Calculated properties

BiCuO2 [P21/m, #11] was studied in HSE, where its computed minimum direct energy gap equals 2.17 eV.